Relaxed structures from a DFT study of these cases, among others:
- the reaction HCl(g) → HCl(surface, split or whole) on initially bare Cu2O(111), after adsorbing 0.8 HCl per nm²
- the removal of one surface atom as CuCl(g) on initially bare Cu2O(111), after adsorbing 0.8 HCl per nm²
- the reaction HCl(g) → HCl(surface, split or whole) on initially bare Cu2O(111), after adsorbing 2.4 HCl per nm²
- the removal of one surface atom as CuCl(g) on initially bare Cu2O(111), after adsorbing 2.4 HCl per nm²
- the removal of one surface atom as H2O(g) on initially bare Cu2O(111), after adsorbing 2.4 HCl per nm²
- the reaction HCl(g) → HCl(surface, split or whole) on initially bare Cu2O(111), after adsorbing 4.8 HCl per nm²
- the removal of one surface atom as CuCl(g) on initially bare Cu2O(111), after adsorbing 4.8 HCl per nm²
- the removal of one surface atom as H2O(g) on initially bare Cu2O(111), after adsorbing 4.8 HCl per nm²

They can include metastable forms and reference structures, such as a clean host or a free molecule. Learned potentials proposed many of the starting structures, and made any amorphous part.

The surface at one coverage (ClCu64HO32, net moment 2 μB), relaxed in r2SCAN+rVV10 with the first 48 atoms held:
98
Lattice="11.9648 0 0 -5.9824 10.3618 0 0 0 28" pbc="T T F"
O 3.5 1.739 2
O 9.482 1.739 2
O 0.509 6.92 2
O 6.491 6.92 2
Cu -1.04 2.603 2.627
Cu 4.942 2.603 2.627
Cu -4.031 7.784 2.627
Cu 1.951 7.784 2.627
Cu 3.378 0.077 2.687
Cu 9.361 0.077 2.687
Cu 2.124 2.662 2.716
Cu 8.107 2.662 2.716
Cu 0.387 5.258 2.687
Cu 6.369 5.258 2.687
Cu -0.867 7.843 2.716
Cu 5.116 7.843 2.716
O 0.505 3.472 3.111
O 6.487 3.472 3.111
O -2.486 8.653 3.111
O 3.496 8.653 3.111
Cu -2.011 4.684 3.224
Cu 3.971 4.684 3.224
Cu -5.002 9.865 3.224
Cu 0.98 9.865 3.224
O -0.15 0.395 4.472
O 5.833 0.395 4.472
O -3.141 5.576 4.472
O 2.841 5.576 4.472
Cu 0.05 3.676 4.914
Cu 6.032 3.676 4.914
Cu -2.941 8.857 4.914
Cu 3.041 8.857 4.914
Cu 1.334 1.229 5.211
Cu 4.325 1.218 5.158
Cu 7.316 1.229 5.211
Cu 10.307 1.218 5.158
Cu -1.658 6.41 5.211
Cu 1.334 6.399 5.158
Cu 4.325 6.41 5.211
Cu 7.316 6.399 5.158
Cu 2.772 3.872 5.252
Cu 8.754 3.872 5.252
Cu -0.219 9.053 5.252
Cu 5.763 9.053 5.252
O 2.842 2.11 5.836
O 8.824 2.11 5.836
O -0.149 7.291 5.836
O 5.833 7.291 5.836
O 5.646 3.693 6.731
O -0.242 3.879 6.704
O -3.176 9.09 6.746
O 2.762 9.075 6.741
Cu -0.263 2.13 7.388
Cu 7.119 4.619 7.384
Cu -1.77 4.733 7.362
Cu 1.265 4.772 7.391
Cu -3.281 7.34 7.352
Cu 5.731 2.006 7.548
Cu 4.234 4.656 7.463
Cu 2.792 7.366 7.501
Cu -4.669 9.924 7.506
Cu -1.664 9.903 7.506
Cu 1.268 9.889 7.533
Cu 4.258 9.92 7.477
Cu 2.757 2.008 7.661
Cu 8.807 2.186 7.668
Cu -0.05 7.297 7.666
Cu 5.836 7.276 7.665
O 8.615 5.572 7.895
O 2.776 5.604 8.122
O -0.212 0.421 8.159
O 5.784 0.329 8.262
Cu 1 3.152 9.272
O 2.56 2.027 9.49
O 8.857 2.326 9.503
Cu -1.481 3.352 9.535
O 0.034 7.204 9.503
O 5.872 7.251 9.498
Cu -0.162 5.297 9.589
Cu -2.569 5.708 9.629
Cu 2.756 0.206 9.721
Cu 8.898 0.501 9.737
Cu 4.14 2.942 9.71
Cu 7.193 3.071 9.684
Cu 5.738 5.436 9.715
Cu 1.53 8.238 9.742
Cu -4.452 8.034 9.782
Cu -1.578 7.997 9.84
Cu 4.349 8.243 9.755
Cu -0.35 1.044 9.908
Cu 2.384 5.239 9.912
O 5.638 3.739 10.28
O 2.938 9.177 10.347
O -3.012 8.908 10.398
Cu 0.233 3.475 11.481
O -0.398 1.685 11.657
H 10.679 1.587 12.024
Cl 1.773 4.973 11.967

The surface at one coverage (Cl3Cu64H3O32), relaxed in r2SCAN+rVV10 with the first 48 atoms held:
102
Lattice="11.9648 0 0 -5.9824 10.3618 0 0 0 28" pbc="T T F"
O 3.5 1.739 2
O 9.482 1.739 2
O 0.509 6.92 2
O 6.491 6.92 2
Cu -1.04 2.603 2.627
Cu 4.942 2.603 2.627
Cu -4.031 7.784 2.627
Cu 1.951 7.784 2.627
Cu 3.378 0.077 2.687
Cu 9.361 0.077 2.687
Cu 2.124 2.662 2.716
Cu 8.107 2.662 2.716
Cu 0.387 5.258 2.687
Cu 6.369 5.258 2.687
Cu -0.867 7.843 2.716
Cu 5.116 7.843 2.716
O 0.505 3.472 3.111
O 6.487 3.472 3.111
O -2.486 8.653 3.111
O 3.496 8.653 3.111
Cu -2.011 4.684 3.224
Cu 3.971 4.684 3.224
Cu -5.002 9.865 3.224
Cu 0.98 9.865 3.224
O -0.15 0.395 4.472
O 5.833 0.395 4.472
O -3.141 5.576 4.472
O 2.841 5.576 4.472
Cu 0.05 3.676 4.914
Cu 6.032 3.676 4.914
Cu -2.941 8.857 4.914
Cu 3.041 8.857 4.914
Cu 1.334 1.229 5.211
Cu 4.325 1.218 5.158
Cu 7.316 1.229 5.211
Cu 10.307 1.218 5.158
Cu -1.658 6.41 5.211
Cu 1.334 6.399 5.158
Cu 4.325 6.41 5.211
Cu 7.316 6.399 5.158
Cu 2.772 3.872 5.252
Cu 8.754 3.872 5.252
Cu -0.219 9.053 5.252
Cu 5.763 9.053 5.252
O 2.842 2.11 5.836
O 8.824 2.11 5.836
O -0.149 7.291 5.836
O 5.833 7.291 5.836
O 2.658 9.036 6.747
O 5.72 3.725 6.766
O -0.216 3.848 6.757
O -3.146 9.059 6.772
Cu 4.174 9.868 7.442
Cu -0.219 2.129 7.459
Cu 4.267 4.643 7.477
Cu 7.202 4.625 7.451
Cu -1.707 4.701 7.457
Cu 1.273 4.701 7.46
Cu -3.212 7.34 7.473
Cu 2.719 7.326 7.478
Cu -4.671 9.861 7.465
Cu 1.199 9.904 7.544
Cu 5.748 2.029 7.564
Cu 2.732 2.065 7.641
Cu -0.253 7.232 7.641
Cu 5.748 7.249 7.639
Cu -1.666 9.902 7.557
Cu 8.838 2.132 7.651
O 11.717 0.357 8.01
O 8.713 5.562 8.021
O 2.779 5.573 8.11
O 5.753 0.37 8.337
O 5.655 7.228 9.449
O 2.596 2.045 9.454
O 8.857 2.167 9.474
O -0.37 7.185 9.455
Cu 8.846 0.346 9.723
Cu 7.27 3.06 9.724
Cu 5.719 5.401 9.7
Cu 7.237 8.148 9.719
Cu 4.104 8.196 9.69
Cu 11.649 0.177 9.85
Cu 4.124 2.975 9.835
Cu 1.205 8.033 9.832
Cu 2.527 0.279 9.889
Cu 1.032 2.882 9.914
Cu -0.425 5.416 9.929
Cu 8.507 5.587 9.861
Cu -1.936 8.006 9.888
Cu -1.585 3.053 9.966
Cu 2.999 5.681 9.954
O 5.691 3.691 10.541
O 2.615 9.024 10.54
O -3.311 8.968 10.692
O -0.211 3.85 10.886
H 5.774 3.849 11.492
Cu 1.322 4.719 11.541
H 2.786 9.018 11.492
H -3.501 8.864 11.633
Cl 8.066 5.654 11.915
Cl 5.537 10.172 11.913
Cl 3.105 5.721 12.137

The surface at one coverage (Cl6Cu64H6O32), relaxed in r2SCAN+rVV10 with the first 48 atoms held:
108
Lattice="11.9648 0 0 -5.9824 10.3618 0 0 0 28" pbc="T T F"
O 3.5 1.739 2
O 9.482 1.739 2
O 0.509 6.92 2
O 6.491 6.92 2
Cu -1.04 2.603 2.627
Cu 4.942 2.603 2.627
Cu -4.031 7.784 2.627
Cu 1.951 7.784 2.627
Cu 3.378 0.077 2.687
Cu 9.361 0.077 2.687
Cu 2.124 2.662 2.716
Cu 8.107 2.662 2.716
Cu 0.387 5.258 2.687
Cu 6.369 5.258 2.687
Cu -0.867 7.843 2.716
Cu 5.116 7.843 2.716
O 0.505 3.472 3.111
O 6.487 3.472 3.111
O -2.486 8.653 3.111
O 3.496 8.653 3.111
Cu -2.011 4.684 3.224
Cu 3.971 4.684 3.224
Cu -5.002 9.865 3.224
Cu 0.98 9.865 3.224
O -0.15 0.395 4.472
O 5.833 0.395 4.472
O -3.141 5.576 4.472
O 2.841 5.576 4.472
Cu 0.05 3.676 4.914
Cu 6.032 3.676 4.914
Cu -2.941 8.857 4.914
Cu 3.041 8.857 4.914
Cu 1.334 1.229 5.211
Cu 4.325 1.218 5.158
Cu 7.316 1.229 5.211
Cu 10.307 1.218 5.158
Cu -1.658 6.41 5.211
Cu 1.334 6.399 5.158
Cu 4.325 6.41 5.211
Cu 7.316 6.399 5.158
Cu 2.772 3.872 5.252
Cu 8.754 3.872 5.252
Cu -0.219 9.053 5.252
Cu 5.763 9.053 5.252
O 2.842 2.11 5.836
O 8.824 2.11 5.836
O -0.149 7.291 5.836
O 5.833 7.291 5.836
O -0.273 3.836 6.73
O 5.748 3.853 6.748
O -3.266 9.016 6.73
O 2.757 9.036 6.748
Cu 5.744 2.137 7.444
Cu 4.256 4.702 7.443
Cu 2.753 7.32 7.443
Cu 1.264 9.882 7.444
Cu -0.231 2.164 7.527
Cu -1.707 4.702 7.517
Cu 1.198 4.677 7.48
Cu 7.236 4.702 7.471
Cu -3.222 7.344 7.527
Cu -4.699 9.883 7.516
Cu -1.795 9.857 7.481
Cu 4.244 9.884 7.471
Cu 2.722 2.064 7.663
Cu 8.839 2.113 7.659
Cu -0.269 7.246 7.663
Cu 5.848 7.294 7.659
O 5.711 0.38 8.029
O 2.722 5.563 8.027
O -0.225 0.409 8.101
O -3.216 5.588 8.101
O 2.609 2.03 9.483
O 8.884 2.153 9.48
O -0.382 7.211 9.483
O 5.893 7.333 9.479
Cu 1.082 3.145 9.622
Cu -1.913 8.322 9.622
Cu 2.768 0.152 9.658
Cu 7.255 2.976 9.721
Cu -0.218 5.334 9.659
Cu 4.264 8.157 9.72
Cu 8.775 0.345 9.793
Cu 4.176 2.926 9.769
Cu -1.507 3.129 9.815
Cu 5.784 5.525 9.793
Cu 1.185 8.108 9.768
Cu -4.499 8.308 9.821
Cu 11.656 0.264 9.934
Cu 5.861 0.403 9.867
Cu 8.661 5.447 9.934
Cu 2.866 5.582 9.866
O 5.703 3.766 10.39
O 2.712 8.947 10.39
Cl -0.112 3.884 11.344
Cl -3.101 9.066 11.345
H 5.785 3.696 11.435
H 2.794 8.877 11.434
Cl 6.171 0.404 11.931
Cl 3.173 5.581 11.93
Cl 11.546 0.179 12.011
Cl 8.551 5.365 12.011
O 6.091 3.478 12.838
O 3.101 8.655 12.838
H 6.253 2.519 12.882
H 6.955 3.913 12.934
H 3.26 7.697 12.881
H 3.965 9.089 12.934

The surface at one coverage (Cl9Cu64H9O32), relaxed in r2SCAN+rVV10 with the first 48 atoms held:
114
Lattice="11.9648 0 0 -5.9824 10.3618 0 0 0 28" pbc="T T F"
O 3.5 1.739 2
O 9.482 1.739 2
O 0.509 6.92 2
O 6.491 6.92 2
Cu -1.04 2.603 2.627
Cu 4.942 2.603 2.627
Cu -4.031 7.784 2.627
Cu 1.951 7.784 2.627
Cu 3.378 0.077 2.687
Cu 9.361 0.077 2.687
Cu 2.124 2.662 2.716
Cu 8.107 2.662 2.716
Cu 0.387 5.258 2.687
Cu 6.369 5.258 2.687
Cu -0.867 7.843 2.716
Cu 5.116 7.843 2.716
O 0.505 3.472 3.111
O 6.487 3.472 3.111
O -2.486 8.653 3.111
O 3.496 8.653 3.111
Cu -2.011 4.684 3.224
Cu 3.971 4.684 3.224
Cu -5.002 9.865 3.224
Cu 0.98 9.865 3.224
O -0.15 0.395 4.472
O 5.833 0.395 4.472
O -3.141 5.576 4.472
O 2.841 5.576 4.472
Cu 0.05 3.676 4.914
Cu 6.032 3.676 4.914
Cu -2.941 8.857 4.914
Cu 3.041 8.857 4.914
Cu 1.334 1.229 5.211
Cu 4.325 1.218 5.158
Cu 7.316 1.229 5.211
Cu 10.307 1.218 5.158
Cu -1.658 6.41 5.211
Cu 1.334 6.399 5.158
Cu 4.325 6.41 5.211
Cu 7.316 6.399 5.158
Cu 2.772 3.872 5.252
Cu 8.754 3.872 5.252
Cu -0.219 9.053 5.252
Cu 5.763 9.053 5.252
O 2.842 2.11 5.836
O 8.824 2.11 5.836
O -0.149 7.291 5.836
O 5.833 7.291 5.836
O -0.243 3.889 6.741
O 2.726 9 6.728
O 5.686 3.836 6.759
O -3.188 8.989 6.769
Cu -0.189 2.132 7.343
Cu 4.265 9.901 7.283
Cu -1.745 4.761 7.395
Cu 2.739 7.278 7.423
Cu 1.236 9.876 7.401
Cu 5.715 2.133 7.514
Cu 1.255 4.721 7.495
Cu 4.241 4.712 7.532
Cu 7.176 4.682 7.461
Cu -3.256 7.282 7.476
Cu -4.681 9.857 7.455
Cu -1.711 9.858 7.496
Cu 8.633 2.038 7.647
Cu 5.635 7.344 7.642
Cu 2.74 2.105 7.651
Cu -0.046 7.303 7.658
O -0.229 0.403 7.999
O 8.688 5.541 8.1
O 5.768 0.385 8.158
O 2.757 5.598 8.213
O 2.582 2.088 9.464
O 8.458 2.077 9.461
O 0.092 7.287 9.483
O 5.549 7.4 9.495
Cu 0.921 2.956 9.648
Cu 2.747 0.251 9.725
Cu -0.237 5.463 9.683
Cu -4.705 8.201 9.702
Cu 0.144 0.329 9.815
Cu 1.584 8.333 9.846
H 8.566 1.208 9.875
Cu 4.111 2.986 9.914
Cu 8.352 5.661 9.906
H 4.81 7.933 9.854
Cu -1.48 8.117 9.901
Cl 3.382 9.513 9.872
Cu 5.439 0.444 9.981
Cu 6.947 2.95 9.953
Cu 2.425 5.172 9.992
Cu 5.566 5.601 9.988
Cl -1.047 3.58 10.298
O -3.093 8.852 10.472
O 5.535 3.887 10.739
H -3.167 8.912 11.438
H 5.537 3.879 11.706
Cl 0.488 0.235 11.899
Cl 4.891 0.601 12.029
Cl 2.071 4.525 11.996
Cl 8.028 5.793 11.982
Cu 1.945 6.931 12.141
Cu 0.637 9.393 12.093
Cu 3.117 9.113 12.358
Cl 4.164 7.223 12.465
Cl -0.15 7.38 12.72
Cl 8.197 0.636 12.898
H -0.529 1.766 12.875
H -2.257 4.912 12.937
H -0.736 5.131 13.198
H 9.938 1.716 13.35
H -1.299 3.329 13.388
O -1.176 2.194 13.49
O -1.491 4.579 13.46

The surface at one coverage (Cl12Cu64H12O32), relaxed in r2SCAN+rVV10 with the first 48 atoms held:
120
Lattice="11.9648 0 0 -5.9824 10.3618 0 0 0 28" pbc="T T F"
O 3.5 1.739 2
O 9.482 1.739 2
O 0.509 6.92 2
O 6.491 6.92 2
Cu -1.04 2.603 2.627
Cu 4.942 2.603 2.627
Cu -4.031 7.784 2.627
Cu 1.951 7.784 2.627
Cu 3.378 0.077 2.687
Cu 9.361 0.077 2.687
Cu 2.124 2.662 2.716
Cu 8.107 2.662 2.716
Cu 0.387 5.258 2.687
Cu 6.369 5.258 2.687
Cu -0.867 7.843 2.716
Cu 5.116 7.843 2.716
O 0.505 3.472 3.111
O 6.487 3.472 3.111
O -2.486 8.653 3.111
O 3.496 8.653 3.111
Cu -2.011 4.684 3.224
Cu 3.971 4.684 3.224
Cu -5.002 9.865 3.224
Cu 0.98 9.865 3.224
O -0.15 0.395 4.472
O 5.833 0.395 4.472
O -3.141 5.576 4.472
O 2.841 5.576 4.472
Cu 0.05 3.676 4.914
Cu 6.032 3.676 4.914
Cu -2.941 8.857 4.914
Cu 3.041 8.857 4.914
Cu 1.334 1.229 5.211
Cu 4.325 1.218 5.158
Cu 7.316 1.229 5.211
Cu 10.307 1.218 5.158
Cu -1.658 6.41 5.211
Cu 1.334 6.399 5.158
Cu 4.325 6.41 5.211
Cu 7.316 6.399 5.158
Cu 2.772 3.872 5.252
Cu 8.754 3.872 5.252
Cu -0.219 9.053 5.252
Cu 5.763 9.053 5.252
O 2.842 2.11 5.836
O 8.824 2.11 5.836
O -0.149 7.291 5.836
O 5.833 7.291 5.836
O -0.262 3.851 6.733
O 5.7 3.865 6.732
O -3.282 9.043 6.731
O 2.727 9.034 6.74
Cu -0.213 2.123 7.409
Cu 5.66 2.13 7.384
Cu -1.75 4.73 7.372
Cu 1.262 4.682 7.399
Cu 7.18 4.773 7.384
Cu -3.32 7.315 7.396
Cu 2.773 7.308 7.411
Cu -1.795 9.942 7.384
Cu 1.236 9.91 7.37
Cu 4.24 9.868 7.409
Cu 4.214 4.719 7.476
Cu -4.757 9.913 7.48
Cu 8.508 2.215 7.631
Cu -0.437 7.392 7.637
Cu 2.769 2.097 7.67
Cu 5.762 7.295 7.665
O 5.727 0.392 8.128
O 11.658 0.419 8.119
O 2.696 5.606 8.113
O 8.721 5.577 8.145
H 5.7 0.423 9.132
H 8.725 5.582 9.135
O 8.175 2.498 9.429
O -0.868 7.537 9.422
O 2.711 2.105 9.504
O 5.708 7.315 9.499
Cu 1.118 3.012 9.643
Cu 2.789 0.264 9.708
H 7.299 2.942 9.711
Cu 4.357 2.954 9.705
Cu 5.772 5.479 9.674
H -1.673 8.074 9.729
Cu -4.625 8.168 9.693
Cu 4.101 8.217 9.719
Cu 0.002 0.132 9.925
Cu 3.052 5.383 9.922
H 8.442 1.884 10.135
O 6.033 3.696 10.146
Cl -0.645 4.091 10.109
H -0.322 7.316 10.199
O -2.945 8.825 10.178
Cl 2.266 9.193 10.269
Cl 5.309 0.697 11.019
H 6.115 3.66 11.127
Cl 8.391 5.693 11.168
H -2.854 8.779 11.156
Cu 2.636 7.297 11.647
Cu 4.069 9.936 11.658
Cu 9.589 3.88 11.84
Cl 3.154 5.122 12.029
Cl -5.702 10.276 12.013
Cl 8.974 1.747 12.314
Cu 0.029 4.748 12.335
Cl 0.122 6.994 12.279
Cu 6.796 1.175 12.711
O 6.275 3.436 12.928
Cu -2.034 6.284 12.892
O -2.571 8.444 12.954
H -1.855 9.015 13.301
H 5.439 3.66 13.356
H 6.952 3.98 13.364
Cl 3.417 8.521 13.534
H -3.362 8.679 13.456
Cl 0.296 3.142 13.841
Cu 1.523 9.425 13.855
Cu -1.533 4.172 14.203
Cl 5.705 0.024 14.406
Cl 8.725 5.341 14.674

The surface at one coverage (Cl18Cu64H18O32), relaxed in r2SCAN+rVV10 with the first 48 atoms held:
132
Lattice="11.9648 0 0 -5.9824 10.3618 0 0 0 28" pbc="T T F"
O 3.5 1.739 2
O 9.482 1.739 2
O 0.509 6.92 2
O 6.491 6.92 2
Cu -1.04 2.603 2.627
Cu 4.942 2.603 2.627
Cu -4.031 7.784 2.627
Cu 1.951 7.784 2.627
Cu 3.378 0.077 2.687
Cu 9.361 0.077 2.687
Cu 2.124 2.662 2.716
Cu 8.107 2.662 2.716
Cu 0.387 5.258 2.687
Cu 6.369 5.258 2.687
Cu -0.867 7.843 2.716
Cu 5.116 7.843 2.716
O 0.505 3.472 3.111
O 6.487 3.472 3.111
O -2.486 8.653 3.111
O 3.496 8.653 3.111
Cu -2.011 4.684 3.224
Cu 3.971 4.684 3.224
Cu -5.002 9.865 3.224
Cu 0.98 9.865 3.224
O -0.15 0.395 4.472
O 5.833 0.395 4.472
O -3.141 5.576 4.472
O 2.841 5.576 4.472
Cu 0.05 3.676 4.914
Cu 6.032 3.676 4.914
Cu -2.941 8.857 4.914
Cu 3.041 8.857 4.914
Cu 1.334 1.229 5.211
Cu 4.325 1.218 5.158
Cu 7.316 1.229 5.211
Cu 10.307 1.218 5.158
Cu -1.658 6.41 5.211
Cu 1.334 6.399 5.158
Cu 4.325 6.41 5.211
Cu 7.316 6.399 5.158
Cu 2.772 3.872 5.252
Cu 8.754 3.872 5.252
Cu -0.219 9.053 5.252
Cu 5.763 9.053 5.252
O 2.842 2.11 5.836
O 8.824 2.11 5.836
O -0.149 7.291 5.836
O 5.833 7.291 5.836
O -0.271 3.823 6.742
O 5.731 3.931 6.741
O 2.772 8.988 6.749
O -3.237 9.09 6.744
Cu 5.813 2.185 7.333
Cu -1.749 4.75 7.344
Cu 1.291 9.924 7.323
Cu -0.265 2.075 7.357
Cu 1.243 4.69 7.354
Cu 4.183 4.766 7.359
Cu 7.27 4.761 7.392
Cu 2.744 7.243 7.37
Cu -3.17 7.343 7.354
Cu -1.701 9.947 7.356
Cu 4.271 9.871 7.375
Cu -4.761 9.958 7.358
Cu 2.572 2.105 7.662
Cu 8.818 2.379 7.666
Cu 5.619 7.123 7.654
Cu -0.16 7.601 7.657
O 5.804 0.467 7.993
O 11.693 0.388 8.12
O -3.196 5.644 8.08
O 2.681 5.553 8.124
O 2.234 2.104 9.532
O 5.482 7.065 9.54
Cu 6.813 3.004 9.571
Cu -2.185 8.132 9.596
Cl 0.015 8.043 9.734
Cu 5.392 0.629 9.794
Cl 9.006 2.755 9.758
Cu -0.294 0.811 9.927
H 2.032 2.964 9.936
Cu 8.59 5.662 9.938
Cu 2.616 6.048 9.907
H 5.506 6.177 9.948
H 6.186 7.609 9.958
Cl 4.902 4.006 10.117
Cl -4.183 8.955 10.112
Cl 2.906 9.73 10.132
H 2.824 1.618 10.156
Cl -0.06 4.581 10.204
Cu 7.689 0.971 11.057
Cu -1.129 6.244 11.177
Cl 4.099 0.541 11.502
Cu 5.503 2.422 11.689
Cl 7.639 5.364 11.844
Cu -3.366 7.513 11.767
Cl -0.265 1.67 11.869
Cl 2.712 6.885 11.855
Cu 4.239 10.206 11.9
Cu 1.199 5.128 12.045
Cl -1.424 7.52 12.935
Cl 7.262 1.917 12.995
Cu 0.527 0.051 13.18
Cu 3.466 5.302 13.237
Cl 4.181 3.229 13.597
Cl -4.728 8.351 13.589
H 8.96 4.651 13.653
Cu 5.041 8.512 13.845
Cu 1.977 3.393 13.881
Cl 0.212 4.678 14.026
Cl 3.31 9.839 13.951
H 6.58 0.041 14.175
O 8.965 4.449 14.606
H -2.611 9.139 14.589
H 9.809 1.493 14.783
H 9.468 3.533 14.79
H 0.759 6.83 14.788
Cl 1.342 1.397 14.916
H 6.045 3.796 14.916
H 7.961 4.43 14.927
O 0.26 9.895 14.936
Cl 4.337 6.589 14.961
H 0.665 8.924 14.971
H -0.798 9.893 14.973
H -0.885 2.31 15.137
H 3.189 0.19 15.18
O 10.11 2.331 15.178
H 2.126 7.456 15.178
O 1.167 7.597 15.22
O -2.19 9.785 15.173
O 6.614 4.41 15.404
H 6.112 5.246 15.397
